{"formula": "monoclinic Au2BiSi3", "sg": "No. 12", "xc": "r2SCAN", "total magnetic moment per atom [μB per atom]": 0.00}